Crystal & System & Theory & Remark & ΔE$_B$(Ga 1s, initial state) with respect to the pristine-film Ga average [eV] & Initial-state contribution to the Ga 1s binding energy shift, referenced to the same atom with no defect present [eV] \\
\hline
amorphous oxide of Ga and Zn in the atomic ratio 5:1 & Ga atom (bonded to 4 O; 3.83 Å from the defect) at an O vacancy with one H 2.4 Å away (charge -1; as H on metal; the missing O was bonded to 3 Ga; the metals nearest to the vacant site are Ga at 1.5 Å, Ga at 1.7 Å, Ga at 2.1 Å, Ga at 3.1 Å and Zn at 3.4 Å) & DFT (r2SCAN) & not checked against measurements; a learned potential made the glass; metals trap two of the electrons; without the cell's charged background, about 0.2 eV higher per unit of positive charge; with the core hole its sign may differ & -0.05 & -0.03 \\
amorphous InGaZnO_x (In/Ga/Zn molar ratio 1/4/1) & Ga atom (neighbours O at 1.85, 1.86, 1.89 and 1.93 Å; nearest metal Ga at 2.87 Å; 2.38 Å from the defect) at interstitial H (charge +1; as a hydroxyl; nearest metals Ga at 2.4 Å, Ga at 2.6 Å, In at 2.6 Å, Zn at 2.8 Å and In at 3.3 Å) & DFT (r2SCAN) & not checked against measurements; a learned potential made the glass; includes a lasting rearrangement of the glass; without the cell's charged background, about 0.2 eV higher per unit of positive charge; with the core hole its sign may differ & 0.38 & 0.47 \\
amorphous oxide of In and Ga in the atomic ratio 1:2 & Ga atom (bonded to 5 O; 3.85 Å from the defect) at an O vacancy (charge 0; the missing O was bonded to 3 In and 1 Ga; nearest metals In at 1.7 Å, Ga at 2.1 Å, In at 2.3 Å, In at 2.4 Å and Ga at 3.0 Å) & DFT (r2SCAN) & not checked against measurements; a learned potential made the glass; with the core hole its sign may differ & -0.14 & 0.17 \\
amorphous InGaZnO_x (In/Ga/Zn molar ratio 2/1/1) & Ga atom (with a share of the trapped electrons; neighbours O at 1.88, 1.92 and 1.99 Å; nearest metal Zn at 2.55 Å; 1.58 Å from the defect) at an O vacancy with one H 3.1 Å away (charge -1; as H on metal; the missing O was bonded to 1 Ga and 2 Zn; the metals nearest to the vacant site are Zn at 1.6 Å, Ga at 1.6 Å, Zn at 2.2 Å, Zn at 2.6 Å and In at 3.3 Å) & DFT (r2SCAN) & not checked against measurements; a learned potential made the glass; the structure isn't a minimum in HSE06; it may ionize in a larger cell; metals trap two of the electrons, and in HSE06 such forms are almost never as stable as charge +1; without the cell's charged background, about 0.2 eV higher per unit of positive charge; with the core hole its sign may differ & -0.09 & -0.04 \\
am-Ga$_2$O$_3$ & Ga atom (bonded to 4 O; 3.48 Å from the defect) at an O vacancy (charge 0; the missing O was bonded to 3 Ga; nearest metals Ga at 1.6 Å, Ga at 1.7 Å, Ga at 1.8 Å, Ga at 3.2 Å and Ga at 3.4 Å) & DFT (r2SCAN) & not checked against measurements; a learned potential made the glass; with the core hole its sign may differ & -0.18 & -0.03 \\
amorphous Ga-Zn oxide (Ga:Zn = 2:1) & Ga atom (neighbours O at 1.90, 1.91, 1.94, 1.94 and 1.94 Å; nearest metal Ga at 2.88 Å; 2.41 Å from the defect) at interstitial H (charge +1; as a hydroxyl; nearest metals Zn at 2.3 Å, Ga at 2.4 Å, Ga at 2.9 Å, Zn at 3.0 Å and Ga at 3.1 Å) & DFT (r2SCAN) & not checked against measurements; a learned potential made the glass; includes a lasting rearrangement of the glass; without the cell's charged background, about 0.2 eV higher per unit of positive charge; with the core hole its sign may differ & 0.09 & 0.28 \\
amorphous oxide of In and Ga in the atomic ratio 2:1 & Ga atom (bonded to 5 O; 3.96 Å from the defect) (the lower in shift of 2 such) at an O vacancy (charge +2; the missing O was bonded to 4 In; nearest metals In at 2.2 Å, In at 2.4 Å, In at 2.6 Å, In at 2.7 Å and In at 3.5 Å) & DFT (r2SCAN) & not checked against measurements; a learned potential made the glass; without the cell's charged background, about 0.2 eV higher per unit of positive charge; with the core hole its sign may differ & -0.29 & -0.01 \\
amorphous oxide of Ga and Zn in the atomic ratio 1:1 & Ga atom (with a share of the trapped electrons; neighbours O at 1.87, 1.89 and 2.10 Å; nearest metal Ga at 2.55 Å; 1.47 Å from the defect) at an O vacancy (charge 0; the missing O was bonded to 2 Ga and 1 Zn; nearest metals Ga at 1.5 Å, Ga at 1.7 Å, Ga at 3.5 Å, Ga at 3.6 Å and Zn at 3.6 Å) & DFT (r2SCAN) & not checked against measurements; a learned potential made the glass; includes a lasting rearrangement of the glass; with the core hole its sign may differ & 0.60 & 0.35 \\
underdense amorphous InGaZnO$_4$ of density 5.53 g/cm³ & Ga atom (bonded to 4 O; 3.93 Å from the defect) at an O vacancy with one H 3.2 Å away (charge -1; as H on metal; the missing O was bonded to 3 In and 1 Ga; the metals nearest to the vacant site are Zn at 1.4 Å, In at 1.8 Å, In at 2.3 Å, Ga at 3.0 Å and Ga at 3.5 Å) & DFT (r2SCAN) & not checked against measurements; a learned potential made the glass; metals trap two of the electrons, and in HSE06 such forms are almost never as stable as charge +1; includes a lasting rearrangement of the glass; without the cell's charged background, about 0.2 eV higher per unit of positive charge; with the core hole its sign may differ & -0.03 & -0.34 \\
amorphous InGaZnO_x (In/Ga/Zn molar ratio 2/3/1) & Ga atom (neighbours O at 1.84, 1.88 and 1.88 Å; H at 1.54 Å; nearest metal Ga at 2.96 Å; 1.54 Å from the defect) at an O vacancy holding one H (charge -1; as H on metal; the missing O was bonded to 1 In and 2 Ga; nearest metals Ga at 1.7 Å, In at 1.8 Å, Ga at 2.1 Å, Ga at 3.0 Å and Ga at 3.5 Å) & DFT (r2SCAN) & not checked against measurements; a learned potential made the glass; the structure isn't a minimum in HSE06; metals trap two of the electrons, and in HSE06 such forms are almost never as stable as charge +1; includes a lasting rearrangement of the glass; without the cell's charged background, about 0.2 eV higher per unit of positive charge; with the core hole its sign may differ & 0.36 & 0.10 \\